1. Al_Si near the SiO₂/Al₀.₂₅Ga₀.₇₅N polar-face interfaces, 1.7 Å into the amorphous SiO2 from interface 1, the metal face, (0001), of Al0.25Ga0.75N against SiO2, at a site bonded to 4 O, Fermi level at the VBM of Al0.25Ga0.75N, against fcc Al and Si: HISS (remark: one site in one model; a hybrid's energy for a metal is a doubtful reference; not checked against measurements) formation energy (charge +1) 1.41 eV, formation energy (charge 0) 2.48 eV, formation energy (charge -1) 3.74 eV
2. Al(Me-amd) adsorbed on Al/Cu-terminated η2-CuAl(001) (axes b < c < a), Me-amd: N,N'-dimethylacetamidinate: optB88-vdW//rev-vdW-DF2 (remark: the same calculation in rev-vdW-DF2 missed its lab check) formation energy (against Al(s), CH4(g), NH3(g) and H2(g)) 2.30 eV
3. F on O's site in amorphous InGaZnO4 (cooled at 270 K/ps), mean over sites, Fermi level at the conduction band minimum, against ½F2 and ½O2: HSE06 (remark: a learned potential made the glass; not checked against measurements) formation energy (charge +1) -0.81 eV
4. cyclo-CH₂CHCHCHCHCHCHCH adsorbed on Rh(100): r²SCAN+rVV10//rev-vdW-DF2 (remark: the same calculation in rev-vdW-DF2 missed its lab check) formation energy (against CH4(g) and H2(g)) 6.38 eV
5. near-interface oxygen vacancy in the Al₂O₃/As-terminated GaAs(001) stack, 5.9 Å into the amorphous Al2O3 from interface 1, the upper As-terminated (001) face of GaAs against Al2O3, at a site bonded to 3 Al, Fermi level at the VBM of GaAs, against O2 molecules: HISS (remark: one site in one model; not checked against measurements) formation energy (charge 0) 6.76 eV
6. N adatom on Ru(0001) precovered with 5.9 Cl atoms per nm², slab area 1.02 × 10⁻¹⁴ cm² per cell: optB88-vdW//rev-vdW-DF2 (remark: the same calculation in rev-vdW-DF2 missed its lab check on clean surfaces) formation energy (against NH3(g) and H2(g)) 0.13 eV, change in adsorption energy from the clean surface (positive if weaker) 0.51 eV
7. Hf(HN(CH3)2)(N(CH3)2)(NH2)Cp adsorbed on Hf/N-terminated HfN(100): RPBE//rev-vdW-DF2 (remark: the same calculation in rev-vdW-DF2 missed its lab check; some starts fell apart, so it may be short-lived) formation energy (against Hf(s), CH4(g), NH3(g) and H2(g)) 9.19 eV
8. Ge vacancy near the SiO₂/strained Si₀.₇₅Ge₀.₂₅(110) interface (in-plane lattice parameter of Si), depth 4.8 Å into Si₀.₇₅Ge₀.₂₅ measured from interface 1, site with 1 Ge and 3 Si bonding partners, Fermi energy at the Si₀.₇₅Ge₀.₂₅ VBM, μ_Ge referenced to Ge: HISS (remark: one site in one model; the carrier is trapped on other atoms nearby; not checked against measurements) formation energy (charge -1) 4.67 eV
9. AlHCl adsorbed on Al/Ru-terminated RuAl(110): r²SCAN+rVV10//rev-vdW-DF2 (remark: the same calculation in rev-vdW-DF2 missed its lab check; the slab's lower magnetic state isn't used) formation energy (against Al(s) and HCl(g)) -3.63 eV
10. ring fragment cyclo[C(CHC)CHCHCHCH] adsorbed on the Al-terminated Ni₂Al₃(101̄1) facet: r²SCAN+rVV10//rev-vdW-DF2 (remark: the same calculation in rev-vdW-DF2 missed its lab check) formation energy (against CH4(g) and H2(g)) 7.64 eV
11. C interstitial near the Al₂O₃/4H-SiC(0001) interface, 0.7 Å into the amorphous Al2O3 from interface 1, the Si face, (0001), of 4H-SiC against Al2O3, bonded to 1 C + 3 Si at charge +2, bonded to 4 Si at charge -2, Fermi level at the VBM of 4H-SiC, against graphite: HSE06 (remark: one site in one model; includes a wider rearrangement of the stack; its depth differs with its charge; not checked against measurements) formation energy (charge +2) 0.87 eV, formation energy (charge +1) 3.73 eV
12. CH2CCHNCH adsorbed on Al/Cu-terminated θ-CuAl2(101): rev-vdW-DF2 (remark: this method missed its lab check) formation energy (against CH4(g), NH3(g) and H2(g)) 5.57 eV
13. interstitial chlorine in amorphous indium gallium zinc oxide (In:Ga:Zn = 5:1:6), at a site where it relaxes in charge state -1 to a chloride ion with Cl–Zn bond lengths of 2.34, 2.43 and 2.51 Å, Fermi level at the CBM, relative to ½Cl₂: HSE06 (relaxed in HSE06) (remark: a learned potential made the glass; not checked against measurements; one site in one model; includes a lasting rearrangement of the glass) formation energy (charge -1) -0.79 eV
14. an O vacancy near the interface of SiO2 on Si3N4 (model 2), 5.4 Å into the amorphous SiO2 from interface 1, at a site bonded to 2 Si, Fermi level at the VBM of amorphous Si3N4, against O2 molecules: HSE06 (remark: one site in one model; not checked against measurements) formation energy (charge 0) 5.18 eV
15. an O vacancy near the interface of SiO2 on GaN(1-100), 0.7 Å into the amorphous SiO2 from interface 1, at a site bonded to 1 Ga + 1 Si, Fermi level at the VBM of GaN, against O2 molecules: HSE06 (remark: one site in one model; not checked against measurements) formation energy (charge +2) 2.42 eV, formation energy (charge +1) 2.74 eV, formation energy (charge 0) 3.94 eV
16. missing oxygen atom near the interface of o-HfO₂(100) on a-Al₂O₃, 2.8 Å into the orthorhombic HfO2 from interface 2, at a site bonded to 4 Hf, Fermi level at the VBM of orthorhombic HfO2, against O2 molecules: r2SCAN (remark: one site in one model; not checked against measurements) formation energy (charge +1) 3.48 eV, formation energy (charge 0) 6.44 eV, formation energy (charge -1) 10.92 eV, formation energy (charge -2) 15.71 eV
17. atomic H adsorbed on Si-terminated IrSi(011) (axes b < a < c) precovered with 8.9 CH3 per nm², 1.57 nm² cell: r²SCAN+rVV10//rev-vdW-DF2 (remark: the same calculation in rev-vdW-DF2 missed its lab check on clean surfaces; the layer has a lower arrangement that the search missed) formation energy (against H2(g)) -0.79 eV, change in adsorption energy from the clean surface (positive if weaker) -0.26 eV
18. interstitial oxygen in amorphous indium zinc oxide (In:Zn = 5:1), where the defect of charge 0 is a peroxide species, first O coordinated to Zn at 1.95 Å and In at 2.36 Å, second to Zn at 2.12 Å and In at 2.15 Å, E_F at the bottom of the conduction band, with respect to 1/2 O₂: HSE06 (remark: a learned potential made the glass; not checked against measurements, and a related check on crystals missed; a single hole may be bound too weakly; one site in one model; includes a lasting rearrangement of the glass) formation energy (charge -1) 0.57 eV
19. O vacancy near the interface of amorphous Al₂O₃ on the (001) surface of bixbyite In₂O₃, 0.0 Å into the amorphous Al2O3 from interface 2, at a site bonded to 2 Al + 2 In, Fermi level at the VBM of bixbyite In2O3, against O2 molecules: HSE06 (remark: one site in one model; the defect moves or rebonds away from this site; not converged with the cell's size; not checked against measurements) formation energy (charge 0) 4.58 eV
20. SiClF adsorbed on Si-terminated ZrSi2(021) (axes c < a < b): rev-vdW-DF2 (remark: this method missed its lab check) formation energy (against HF(g), SiH4(g), HCl(g) and H2(g)) -2.87 eV
21. CH2OH adsorbed on Mo(110) precovered with 1.7 C6H6 per nm², 1.75 nm² cell: optB88-vdW//rev-vdW-DF2 (remark: the same calculation in rev-vdW-DF2 missed its lab check on clean surfaces) formation energy (against CH4(g), H2O(g) and H2(g)) 0.54 eV
22. W(cyclo[CCHCHCHCHCH]) adsorbed on Si-terminated tetragonal WSi2(112) precovered with 14.5 Si per nm², slab area 1.24 × 10⁻¹⁴ cm² per cell: optB88-vdW//rev-vdW-DF2 (remark: the same calculation in rev-vdW-DF2 missed its lab check on clean surfaces; the surface itself rearranges; the layer rearranges into a higher form than its reference, and a lower one may exist; the search may have missed a lower arrangement of the layer) formation energy (against W(s), CH4(g) and H2(g)) 6.39 eV, change in adsorption energy from the clean surface (positive if weaker) 0.98 eV
23. V_Si near the HfSiO₄/Si(001) interface, 1.8 Å deep on the Si side of interface 1, upper Si(001)/HfSiO₄, 4-fold Si-bonded site, Fermi level at the valence-band maximum of Si, relative to Si: r2SCAN (remark: one site in one model; a nearby site is lower; a lower state of another sort isn't counted; the defect moves or rebonds away from this site; its rebonding leaves an atom further out short of a bond; not converged with the cell's size; not checked against measurements) formation energy (charge -1) 3.39 eV
24. Zr(C2H4)CpCl2 adsorbed on Al-terminated D023-ZrAl3(110): optB88-vdW//rev-vdW-DF2 (remark: the same calculation in rev-vdW-DF2 missed its lab check) formation energy (against Zr(s), CH4(g), HCl(g) and H2(g)) 1.54 eV